Relaxed structures from a DFT study of interstitial H at the Σ9 (221)[1-10] symmetric tilt grain boundary in diamond-cubic Si

They can include metastable forms and reference structures, such as a clean host or a free molecule. Learned potentials proposed many of the starting structures, and made any amorphous part.

A periodic cell (HSi204, charge -1), relaxed in r2SCAN:
205
Lattice="11.549 0 0 0 11.549 0 0 0 31.0026" pbc="T T T"
Si 2.881 6.938 0.337
Si 6.73 6.939 0.34
Si 10.58 6.939 0.34
Si 0.956 5.624 0.759
Si 4.806 5.624 0.759
Si 8.655 5.625 0.76
Si 0.954 10.055 1.315
Si 4.808 10.055 1.315
Si 8.656 10.055 1.32
Si 2.881 8.799 1.72
Si 6.732 8.794 1.731
Si 10.58 8.794 1.731
Si 2.882 1.537 2.173
Si 6.733 1.535 2.17
Si 10.579 1.535 2.17
Si 0.956 0.331 2.777
Si 4.808 0.331 2.777
Si 8.656 0.33 2.784
Si 0.954 4.839 2.984
Si 4.806 4.839 2.984
Si 8.655 4.838 2.984
Si 2.881 3.546 3.411
Si 6.731 3.541 3.408
Si 10.579 3.541 3.409
Si 2.881 8.059 3.958
Si 6.733 8.053 3.975
Si 10.578 8.053 3.974
Si 8.655 6.746 4.392
Si 0.961 6.755 4.38
Si 4.801 6.755 4.38
Si 0.955 11.221 4.997
Si 4.808 11.221 4.997
Si 8.656 11.236 5.01
Si 2.881 9.941 5.38
Si 6.735 9.943 5.39
Si 10.577 9.943 5.389
Si 2.88 2.888 5.714
Si 6.739 2.881 5.707
Si 10.571 2.881 5.708
Si 0.952 1.637 6.274
Si 4.809 1.637 6.274
Si 8.655 1.632 6.317
Si 0.962 6.101 6.651
Si 4.8 6.101 6.651
Si 8.655 6.09 6.667
Si 2.881 4.796 7.098
Si 6.714 4.797 7.074
Si 10.597 4.797 7.074
Si 2.882 9.299 7.624
Si 6.732 9.317 7.639
Si 10.581 9.317 7.639
Si 0.954 8.025 8.024
Si 4.809 8.025 8.024
Si 8.656 8.027 8.026
Si 0.95 0.972 8.551
Si 4.812 0.972 8.551
Si 8.655 1.101 8.641
Si 2.881 11.232 8.981
Si 6.766 11.262 8.983
Si 10.545 11.262 8.983
Si 6.676 4.155 9.336
Si 10.636 4.155 9.337
Si 2.881 4.141 9.381
Si 0.968 2.884 9.924
Si 4.795 2.884 9.924
Si 8.656 3.163 10.118
Si 0.956 7.391 10.272
Si 4.808 7.391 10.272
Si 8.656 7.37 10.265
Si 2.882 6.112 10.649
Si 6.725 6.096 10.644
Si 10.588 6.096 10.644
H 8.656 4.527 11.019
Si 2.882 10.591 11.262
Si 6.732 10.577 11.252
Si 10.581 10.578 11.252
Si 0.961 9.285 11.671
Si 4.803 9.285 11.672
Si 8.656 9.271 11.668
Si 0.949 2.233 12.237
Si 4.814 2.233 12.237
Si 8.656 2.194 12.293
Si 6.728 0.919 12.676
Si 10.584 0.919 12.676
Si 2.882 0.95 12.663
Si 2.882 5.442 12.867
Si 6.732 5.44 12.867
Si 10.58 5.44 12.867
Si 0.956 4.243 13.474
Si 4.808 4.244 13.473
Si 8.656 4.235 13.478
Si 0.958 8.532 13.914
Si 4.806 8.532 13.914
Si 8.657 8.526 13.913
Si 2.882 7.271 14.323
Si 6.728 7.268 14.324
Si 10.585 7.268 14.324
Si 6.723 0.139 14.896
Si 10.59 0.139 14.896
Si 2.882 0.152 14.888
Si 0.963 10.379 15.315
Si 4.801 10.379 15.316
Si 8.657 10.38 15.307
Si 0.955 4.612 15.833
Si 4.808 4.612 15.832
Si 8.656 4.612 15.832
Si 2.882 5.924 16.249
Si 6.733 5.926 16.254
Si 10.58 5.926 16.254
Si 2.882 1.495 16.815
Si 6.732 1.494 16.815
Si 10.581 1.494 16.815
Si 0.957 2.757 17.223
Si 4.807 2.757 17.223
Si 8.656 2.76 17.224
Si 0.959 10.01 17.672
Si 4.804 10.01 17.673
Si 8.656 10.011 17.667
Si 2.882 11.218 18.275
Si 6.731 11.216 18.273
Si 10.581 11.216 18.273
Si 2.882 6.71 18.476
Si 6.73 6.712 18.478
Si 10.582 6.712 18.478
Si 0.958 8.003 18.91
Si 4.805 8.003 18.91
Si 8.656 8.004 18.907
Si 0.956 3.5 19.466
Si 4.807 3.5 19.466
Si 8.656 3.497 19.467
Si 2.881 4.803 19.884
Si 6.732 4.804 19.885
Si 10.58 4.804 19.885
Si 2.881 0.33 20.493
Si 6.731 0.328 20.492
Si 10.581 0.328 20.492
Si 0.956 1.611 20.881
Si 4.807 1.611 20.88
Si 8.656 1.61 20.882
Si 0.957 8.659 21.211
Si 4.805 8.659 21.211
Si 8.656 8.66 21.209
Si 2.881 9.915 21.773
Si 6.731 9.914 21.772
Si 10.581 9.914 21.772
Si 2.881 5.457 22.16
Si 6.731 5.457 22.16
Si 10.581 5.457 22.16
Si 0.956 6.755 22.601
Si 4.806 6.755 22.601
Si 8.656 6.756 22.599
Si 0.956 2.244 23.125
Si 4.806 2.244 23.125
Si 8.656 2.243 23.126
Si 2.881 3.528 23.525
Si 6.731 3.528 23.525
Si 10.58 3.528 23.525
Si 2.881 10.566 24.052
Si 6.731 10.565 24.052
Si 10.581 10.565 24.052
Si 0.956 0.315 24.491
Si 4.806 0.315 24.491
Si 8.656 0.314 24.491
Si 0.956 7.406 24.88
Si 4.806 7.406 24.88
Si 8.655 7.406 24.879
Si 2.881 8.662 25.443
Si 6.731 8.661 25.443
Si 10.581 8.661 25.443
Si 2.881 4.161 25.77
Si 6.731 4.161 25.77
Si 10.58 4.161 25.77
Si 0.956 5.443 26.159
Si 4.806 5.443 26.159
Si 8.655 5.444 26.159
Si 0.956 0.969 26.765
Si 4.806 0.969 26.765
Si 8.655 0.968 26.765
Si 2.881 2.273 27.184
Si 6.731 2.273 27.184
Si 10.58 2.273 27.184
Si 2.881 9.317 27.745
Si 6.731 9.317 27.745
Si 10.58 9.317 27.745
Si 0.956 10.611 28.172
Si 4.806 10.611 28.172
Si 8.655 10.611 28.172
Si 0.955 6.104 28.377
Si 4.806 6.104 28.377
Si 8.655 6.105 28.378
Si 2.881 7.309 28.981
Si 6.73 7.31 28.983
Si 10.58 7.31 28.983
Si 2.881 3.017 29.426
Si 6.731 3.018 29.426
Si 10.579 3.018 29.426
Si 0.955 4.279 29.837
Si 4.806 4.279 29.837
Si 8.655 4.28 29.837
Si 0.955 11.401 30.395
Si 4.807 11.4 30.395
Si 8.656 11.397 30.396
Si 2.881 1.163 30.817
Si 6.732 1.163 30.816
Si 10.579 1.163 30.816

A periodic cell (HSi204, charge -1), relaxed in r2SCAN:
205
Lattice="11.549 0 0 0 11.549 0 0 0 31.0026" pbc="T T T"
Si 1.268 1.758 0.111
Si 5.117 1.758 0.111
Si 8.967 1.757 0.11
Si 3.192 3.071 0.531
Si 7.042 3.071 0.531
Si 10.892 3.071 0.531
Si 3.192 8.845 1.056
Si 7.041 8.845 1.056
Si 10.892 8.845 1.056
Si 1.268 7.531 1.476
Si 5.117 7.531 1.477
Si 8.967 7.531 1.477
Si 1.267 0.411 2.035
Si 5.117 0.411 2.034
Si 8.966 0.409 2.032
Si 3.193 10.7 2.446
Si 7.041 10.698 2.447
Si 10.892 10.698 2.446
Si 3.192 3.441 2.89
Si 7.042 3.442 2.889
Si 10.891 3.441 2.89
Si 1.267 2.236 3.495
Si 5.118 2.236 3.495
Si 8.966 2.234 3.491
Si 1.267 6.743 3.7
Si 5.116 6.743 3.701
Si 8.966 6.743 3.701
Si 3.192 5.448 4.128
Si 7.041 5.449 4.128
Si 10.891 5.449 4.129
Si 3.193 9.955 4.688
Si 7.041 9.952 4.689
Si 10.891 9.953 4.688
Si 5.116 8.649 5.108
Si 8.966 8.649 5.109
Si 1.269 8.65 5.106
Si 1.267 1.576 5.714
Si 5.117 1.576 5.713
Si 8.965 1.572 5.707
Si 3.192 0.294 6.103
Si 7.04 0.291 6.103
Si 10.891 0.293 6.101
Si 3.19 4.793 6.432
Si 7.04 4.794 6.431
Si 10.89 4.795 6.432
Si 1.265 3.538 6.994
Si 5.115 3.538 6.993
Si 8.964 3.534 6.984
Si 1.268 7.998 7.379
Si 5.116 7.994 7.383
Si 8.967 7.995 7.384
Si 3.19 6.697 7.824
Si 7.041 6.697 7.824
Si 10.895 6.701 7.822
Si 3.188 11.208 8.347
Si 7.04 11.205 8.349
Si 10.889 11.207 8.345
Si 1.264 9.924 8.747
Si 5.112 9.923 8.749
Si 8.967 9.923 8.751
Si 1.262 2.889 9.275
Si 5.115 2.889 9.274
Si 8.963 2.886 9.26
Si 3.188 1.591 9.709
Si 7.038 1.588 9.709
Si 10.886 1.588 9.708
Si 3.188 6.043 10.104
Si 7.044 6.045 10.105
Si 10.895 6.062 10.102
Si 8.979 4.792 10.636
Si 1.26 4.793 10.666
Si 5.115 4.792 10.667
Si 1.25 9.279 10.988
Si 5.11 9.279 10.993
Si 8.978 9.282 10.994
Si 3.178 8.008 11.378
Si 7.047 8.012 11.382
Si 10.888 7.993 11.431
Si 3.184 0.936 11.984
Si 7.026 0.93 11.983
Si 10.887 0.926 11.982
Si 1.262 11.174 12.391
Si 5.106 11.174 12.395
Si 8.956 11.178 12.398
Si 8.97 4.114 12.911
Si 1.262 4.148 12.973
Si 5.121 4.145 12.973
Si 7.044 2.837 13.377
Si 10.89 2.842 13.37
Si 3.19 2.853 13.382
Si 10.722 7.236 13.623
Si 3.137 7.342 13.595
Si 6.992 7.356 13.597
Si 1.193 6.176 14.181
Si 5.068 6.164 14.193
Si 8.653 5.915 14.389
Si 1.236 10.431 14.632
Si 5.099 10.439 14.642
Si 8.964 10.43 14.641
Si 10.874 9.133 15
Si 3.169 9.182 15.039
Si 7.028 9.185 15.049
H 7.478 5.037 15.053
Si 3.18 2.06 15.608
Si 7.035 2.056 15.602
Si 10.875 2.07 15.606
Si 1.248 0.747 16.019
Si 5.107 0.748 16.026
Si 8.957 0.742 16.024
Si 1.264 6.532 16.544
Si 5.119 6.534 16.542
Si 9.007 6.586 16.623
Si 3.191 7.839 16.968
Si 7.042 7.85 16.982
Si 10.924 7.878 16.988
Si 3.186 3.418 17.527
Si 7.047 3.427 17.506
Si 10.88 3.425 17.531
Si 1.261 4.679 17.934
Si 5.116 4.676 17.927
Si 8.963 4.696 17.957
Si 1.26 0.387 18.383
Si 5.114 0.388 18.388
Si 8.958 0.387 18.386
Si 3.186 1.592 18.985
Si 7.038 1.604 18.98
Si 10.885 1.593 18.984
Si 3.186 8.636 19.192
Si 7.029 8.639 19.201
Si 10.899 8.651 19.208
Si 1.27 9.938 19.636
Si 5.108 9.932 19.63
Si 8.96 9.929 19.624
Si 1.263 5.423 20.178
Si 5.115 5.42 20.173
Si 8.963 5.418 20.198
Si 3.19 6.726 20.596
Si 7.037 6.726 20.602
Si 10.888 6.73 20.6
Si 3.188 2.251 21.205
Si 7.039 2.25 21.204
Si 10.888 2.25 21.206
Si 1.263 3.534 21.593
Si 5.114 3.534 21.591
Si 8.963 3.53 21.606
Si 1.27 10.587 21.935
Si 5.112 10.584 21.93
Si 8.963 10.582 21.925
Si 3.192 0.294 22.494
Si 7.039 0.289 22.487
Si 10.889 0.288 22.488
Si 3.191 7.377 22.873
Si 7.038 7.378 22.877
Si 10.89 7.378 22.876
Si 1.267 8.676 23.316
Si 5.114 8.677 23.317
Si 8.964 8.676 23.315
Si 1.265 4.163 23.84
Si 5.115 4.163 23.839
Si 8.965 4.161 23.849
Si 3.19 5.447 24.239
Si 7.039 5.447 24.241
Si 10.89 5.447 24.241
Si 3.192 0.938 24.773
Si 7.04 0.935 24.768
Si 10.89 0.935 24.768
Si 1.265 2.234 25.207
Si 5.117 2.235 25.207
Si 8.965 2.231 25.211
Si 1.267 9.322 25.596
Si 5.115 9.323 25.597
Si 8.966 9.323 25.595
Si 3.191 10.579 26.159
Si 7.041 10.578 26.158
Si 10.891 10.578 26.158
Si 3.191 6.076 26.486
Si 7.04 6.077 26.487
Si 10.891 6.077 26.487
Si 1.267 7.359 26.876
Si 5.116 7.359 26.876
Si 8.966 7.359 26.875
Si 1.266 2.883 27.482
Si 5.117 2.884 27.482
Si 8.966 2.882 27.485
Si 3.192 4.187 27.9
Si 7.042 4.187 27.901
Si 10.891 4.187 27.901
Si 3.192 11.229 28.462
Si 7.041 11.229 28.462
Si 10.892 11.229 28.461
Si 1.267 0.975 28.888
Si 5.117 0.975 28.888
Si 8.966 0.974 28.889
Si 1.268 8.015 29.095
Si 5.117 8.015 29.095
Si 8.966 8.015 29.095
Si 3.192 9.221 29.701
Si 7.042 9.22 29.7
Si 10.892 9.22 29.7
Si 3.192 4.927 30.143
Si 7.042 4.927 30.144
Si 10.891 4.927 30.144
Si 1.268 6.188 30.553
Si 5.117 6.188 30.553
Si 8.967 6.189 30.554

A periodic cell (HSi204, charge -1), relaxed in r2SCAN:
205
Lattice="11.549 0 0 0 11.549 0 0 0 31.0026" pbc="T T T"
Si 2.882 6.933 0.268
Si 6.733 6.933 0.268
Si 10.582 6.933 0.268
Si 0.957 5.619 0.688
Si 4.807 5.619 0.689
Si 8.658 5.619 0.689
Si 0.957 10.048 1.248
Si 4.807 10.046 1.245
Si 8.656 10.048 1.247
Si 2.882 8.787 1.659
Si 6.732 8.787 1.659
Si 10.581 8.788 1.659
Si 2.882 1.53 2.102
Si 6.732 1.531 2.101
Si 10.581 1.53 2.102
Si 0.957 0.325 2.707
Si 4.808 0.322 2.703
Si 8.656 0.325 2.707
Si 0.957 4.831 2.912
Si 4.807 4.832 2.914
Si 8.657 4.831 2.913
Si 2.882 3.537 3.341
Si 6.732 3.538 3.34
Si 10.582 3.537 3.341
Si 2.882 8.041 3.901
Si 6.732 8.041 3.901
Si 10.58 8.044 3.9
Si 0.955 6.739 4.318
Si 4.807 6.738 4.322
Si 8.657 6.738 4.321
Si 0.957 11.214 4.926
Si 4.807 11.21 4.92
Si 8.655 11.214 4.926
Si 2.882 9.931 5.313
Si 6.732 9.929 5.316
Si 10.58 9.932 5.314
Si 2.883 2.884 5.644
Si 6.732 2.883 5.643
Si 10.582 2.882 5.644
Si 0.959 1.627 6.207
Si 4.808 1.623 6.196
Si 8.657 1.628 6.206
Si 0.955 6.087 6.591
Si 4.806 6.084 6.597
Si 8.657 6.083 6.596
Si 2.877 4.79 7.034
Si 6.731 4.786 7.037
Si 10.582 4.786 7.036
Si 2.882 9.296 7.557
Si 6.732 9.294 7.561
Si 10.583 9.297 7.559
Si 0.959 8.014 7.959
Si 4.805 8.012 7.963
Si 8.66 8.012 7.961
Si 0.96 0.978 8.488
Si 4.809 0.975 8.472
Si 8.657 0.978 8.486
Si 2.885 11.226 8.92
Si 6.733 11.226 8.921
Si 10.583 11.229 8.921
Si 6.728 4.135 9.317
Si 10.583 4.132 9.316
Si 2.877 4.152 9.314
Si 4.793 2.881 9.848
Si 0.963 2.882 9.878
Si 8.656 2.881 9.88
Si 0.973 7.368 10.199
Si 4.794 7.372 10.207
Si 8.662 7.368 10.205
Si 2.884 6.083 10.643
Si 6.725 6.102 10.594
Si 10.594 6.097 10.59
Si 2.884 10.565 11.194
Si 6.745 10.568 11.195
Si 10.587 10.574 11.197
Si 0.96 9.263 11.603
Si 4.816 9.268 11.611
Si 8.665 9.263 11.607
Si 4.802 2.203 12.123
Si 0.961 2.237 12.186
Si 8.65 2.234 12.186
Si 2.882 0.931 12.582
Si 6.728 0.926 12.589
Si 10.582 0.942 12.595
Si 3.05 5.325 12.834
Si 6.78 5.445 12.809
Si 10.635 5.431 12.808
Si 1.03 4.265 13.392
Si 8.704 4.253 13.404
Si 5.117 4.006 13.6
Si 0.988 8.52 13.844
Si 4.808 8.519 13.853
Si 8.673 8.528 13.854
Si 2.898 7.222 14.213
H 6.291 3.128 14.267
Si 6.744 7.274 14.262
Si 10.604 7.271 14.252
Si 6.737 0.144 14.815
Si 10.592 0.148 14.82
Si 2.897 0.158 14.818
Si 0.975 10.384 15.231
Si 4.815 10.38 15.237
Si 8.665 10.385 15.239
Si 0.959 4.62 15.756
Si 8.654 4.621 15.754
Si 4.766 4.673 15.835
Si 6.731 5.938 16.195
Si 10.582 5.927 16.179
Si 2.849 5.966 16.2
Si 2.894 1.512 16.744
Si 6.727 1.513 16.72
Si 10.587 1.505 16.739
Si 0.963 2.766 17.146
Si 8.657 2.763 17.138
Si 4.811 2.783 17.169
Si 0.964 10.023 17.594
Si 4.815 10.022 17.598
Si 8.659 10.024 17.6
Si 2.889 11.229 18.197
Si 6.735 11.239 18.193
Si 10.587 11.227 18.197
Si 2.875 6.738 18.42
Si 6.745 6.726 18.413
Si 10.588 6.723 18.403
Si 0.955 8.025 18.848
Si 4.813 8.015 18.836
Si 8.666 8.019 18.842
Si 0.963 3.509 19.39
Si 4.812 3.504 19.41
Si 8.659 3.506 19.385
Si 2.886 4.816 19.812
Si 6.737 4.812 19.814
Si 10.585 4.812 19.807
Si 2.887 0.336 20.418
Si 6.736 0.336 20.417
Si 10.586 0.338 20.418
Si 0.962 1.62 20.805
Si 4.811 1.616 20.819
Si 8.66 1.62 20.804
Si 0.955 8.673 21.146
Si 4.811 8.668 21.138
Si 8.663 8.67 21.142
Si 2.885 9.923 21.7
Si 6.736 9.924 21.7
Si 10.583 9.929 21.706
Si 2.885 5.464 22.088
Si 6.737 5.464 22.089
Si 10.584 5.463 22.085
Si 0.959 6.762 22.528
Si 4.811 6.762 22.527
Si 8.661 6.762 22.529
Si 0.961 2.249 23.052
Si 4.81 2.247 23.061
Si 8.66 2.249 23.051
Si 2.885 3.534 23.454
Si 6.736 3.533 23.454
Si 10.585 3.533 23.451
Si 2.885 10.57 23.98
Si 6.735 10.57 23.98
Si 10.583 10.573 23.985
Si 0.961 0.32 24.419
Si 4.81 0.318 24.424
Si 8.658 0.321 24.42
Si 0.959 7.409 24.808
Si 4.81 7.409 24.807
Si 8.66 7.409 24.809
Si 2.884 8.664 25.37
Si 6.734 8.664 25.37
Si 10.584 8.665 25.371
Si 2.884 4.163 25.7
Si 6.734 4.163 25.699
Si 10.584 4.163 25.698
Si 0.959 5.446 26.088
Si 4.809 5.446 26.087
Si 8.659 5.446 26.088
Si 0.96 0.97 26.694
Si 4.809 0.969 26.697
Si 8.658 0.97 26.695
Si 2.884 2.274 27.114
Si 6.733 2.274 27.114
Si 10.583 2.273 27.112
Si 2.884 9.316 27.674
Si 6.734 9.316 27.674
Si 10.583 9.316 27.674
Si 0.959 10.61 28.101
Si 4.808 10.609 28.101
Si 8.658 10.611 28.1
Si 0.958 6.102 28.307
Si 4.808 6.102 28.307
Si 8.658 6.102 28.307
Si 2.883 7.307 28.912
Si 6.733 7.307 28.912
Si 10.583 7.308 28.913
Si 2.883 3.014 29.356
Si 6.732 3.015 29.356
Si 10.582 3.014 29.355
Si 0.958 4.275 29.765
Si 4.808 4.276 29.766
Si 8.658 4.275 29.766
Si 0.958 11.394 30.326
Si 4.808 11.394 30.325
Si 8.657 11.395 30.325
Si 2.883 1.159 30.746
Si 6.732 1.159 30.746
Si 10.582 1.159 30.746

A periodic cell (HSi204, charge -1), relaxed in r2SCAN:
205
Lattice="11.549 0 0 0 11.549 0 0 0 31.0026" pbc="T T T"
Si 2.885 6.931 0.266
Si 6.735 6.93 0.265
Si 10.585 6.931 0.266
Si 0.961 5.617 0.687
Si 4.81 5.617 0.687
Si 8.66 5.617 0.687
Si 0.96 10.046 1.247
Si 4.81 10.046 1.247
Si 8.66 10.046 1.247
Si 2.885 8.784 1.659
Si 6.735 8.783 1.655
Si 10.585 8.784 1.659
Si 2.885 1.527 2.101
Si 6.735 1.528 2.102
Si 10.585 1.528 2.101
Si 0.961 0.321 2.707
Si 4.81 0.322 2.707
Si 8.66 0.323 2.707
Si 0.961 4.83 2.911
Si 4.81 4.829 2.911
Si 8.66 4.829 2.911
Si 2.885 3.535 3.339
Si 6.735 3.536 3.34
Si 10.585 3.535 3.339
Si 2.886 8.039 3.901
Si 6.735 8.037 3.896
Si 10.585 8.039 3.901
Si 0.961 6.735 4.32
Si 4.811 6.734 4.32
Si 8.66 6.734 4.32
Si 0.961 11.21 4.926
Si 4.811 11.212 4.926
Si 8.659 11.212 4.926
Si 2.887 9.928 5.315
Si 6.735 9.926 5.308
Si 10.584 9.928 5.315
Si 2.885 2.88 5.642
Si 6.735 2.881 5.644
Si 10.585 2.88 5.642
Si 0.961 1.624 6.206
Si 4.81 1.626 6.207
Si 8.66 1.626 6.207
Si 0.961 6.08 6.595
Si 4.81 6.08 6.596
Si 8.66 6.08 6.596
Si 2.886 4.781 7.036
Si 6.735 4.782 7.04
Si 10.585 4.781 7.036
Si 2.887 9.295 7.56
Si 6.735 9.29 7.55
Si 10.583 9.295 7.56
Si 0.961 8.013 7.956
Si 4.811 8.008 7.962
Si 8.659 8.008 7.962
Si 0.961 0.975 8.487
Si 4.811 0.977 8.487
Si 8.658 0.977 8.487
Si 2.888 11.227 8.923
Si 6.735 11.22 8.909
Si 10.582 11.227 8.923
Si 2.887 4.131 9.316
Si 6.735 4.131 9.322
Si 10.583 4.131 9.316
Si 0.961 2.878 9.88
Si 4.811 2.876 9.889
Si 8.659 2.876 9.889
Si 0.961 7.38 10.2
Si 4.811 7.374 10.208
Si 8.659 7.373 10.208
Si 2.882 6.096 10.591
Si 6.735 6.09 10.608
Si 10.588 6.096 10.591
Si 2.889 10.574 11.197
Si 6.735 10.566 11.177
Si 10.581 10.574 11.197
Si 0.96 9.276 11.606
Si 4.812 9.266 11.616
Si 8.658 9.266 11.616
Si 0.96 2.222 12.183
Si 4.817 2.22 12.196
Si 8.652 2.22 12.196
Si 2.887 0.93 12.606
Si 6.735 0.901 12.594
Si 10.582 0.93 12.606
Si 2.885 5.428 12.806
Si 6.735 5.424 12.829
Si 10.585 5.428 12.806
Si 0.96 4.232 13.415
Si 4.806 4.228 13.44
Si 8.664 4.228 13.439
Si 0.96 8.539 13.845
Si 4.803 8.515 13.859
Si 8.666 8.515 13.859
Si 2.872 7.265 14.252
Si 6.734 7.262 14.272
Si 10.597 7.265 14.252
Si 2.889 0.146 14.833
Si 6.734 0.058 14.792
Si 10.579 0.146 14.833
H 6.733 2.888 15.194
Si 0.96 10.387 15.246
Si 4.799 10.359 15.256
Si 8.669 10.358 15.257
Si 0.96 4.619 15.774
Si 4.785 4.625 15.783
Si 8.684 4.625 15.783
Si 2.875 5.943 16.188
Si 6.734 5.91 16.193
Si 10.593 5.943 16.188
Si 6.734 1.781 16.364
Si 2.882 1.499 16.757
Si 10.586 1.499 16.757
Si 0.959 2.755 17.155
Si 4.782 2.773 17.172
Si 8.687 2.773 17.171
Si 0.959 10.014 17.607
Si 4.852 10.055 17.623
Si 8.616 10.055 17.623
Si 6.734 11.39 18.09
Si 2.891 11.213 18.202
Si 10.577 11.213 18.202
Si 2.887 6.728 18.413
Si 6.734 6.723 18.409
Si 10.581 6.728 18.413
Si 0.959 8.009 18.844
Si 4.814 8.028 18.827
Si 8.654 8.028 18.827
Si 0.959 3.508 19.396
Si 4.807 3.5 19.407
Si 8.66 3.5 19.407
Si 2.886 4.812 19.811
Si 6.734 4.809 19.811
Si 10.582 4.812 19.811
Si 2.887 0.337 20.418
Si 6.734 0.329 20.358
Si 10.581 0.337 20.418
Si 0.96 1.615 20.805
Si 4.82 1.607 20.81
Si 8.648 1.607 20.809
Si 0.959 8.669 21.143
Si 4.814 8.669 21.132
Si 8.653 8.669 21.132
Si 2.888 9.922 21.697
Si 6.734 9.939 21.677
Si 10.58 9.921 21.697
Si 2.884 5.466 22.087
Si 6.734 5.462 22.087
Si 10.584 5.466 22.087
Si 0.959 6.762 22.529
Si 4.811 6.764 22.523
Si 8.657 6.764 22.523
Si 0.96 2.249 23.051
Si 4.81 2.243 23.052
Si 8.658 2.243 23.052
Si 2.886 3.531 23.448
Si 10.582 3.531 23.448
Si 6.734 3.529 23.451
Si 2.886 10.569 23.978
Si 6.734 10.567 23.968
Si 10.582 10.569 23.977
Si 0.96 0.317 24.415
Si 4.812 0.315 24.419
Si 8.656 0.316 24.419
Si 0.96 7.409 24.809
Si 4.81 7.409 24.805
Si 8.658 7.409 24.805
Si 2.885 8.664 25.368
Si 6.734 8.666 25.366
Si 10.583 8.664 25.368
Si 2.885 4.161 25.695
Si 6.734 4.161 25.696
Si 10.584 4.161 25.695
Si 0.96 5.443 26.085
Si 4.809 5.445 26.084
Si 8.659 5.445 26.084
Si 0.96 0.968 26.691
Si 4.81 0.966 26.693
Si 8.659 0.966 26.693
Si 2.885 2.271 27.109
Si 6.734 2.272 27.111
Si 10.584 2.271 27.109
Si 2.885 9.315 27.672
Si 6.734 9.314 27.671
Si 10.584 9.315 27.672
Si 0.96 10.609 28.098
Si 4.811 10.608 28.1
Si 8.659 10.608 28.1
Si 0.96 6.1 28.305
Si 4.81 6.1 28.304
Si 8.66 6.1 28.304
Si 2.885 7.306 28.91
Si 6.735 7.306 28.91
Si 10.584 7.306 28.91
Si 2.885 3.012 29.353
Si 6.735 3.012 29.354
Si 10.584 3.012 29.353
Si 0.96 4.273 29.764
Si 4.809 4.273 29.763
Si 8.66 4.273 29.763
Si 0.96 11.392 30.324
Si 4.81 11.392 30.325
Si 8.659 11.392 30.325
Si 2.885 1.157 30.745
Si 6.735 1.158 30.746
Si 10.585 1.157 30.745
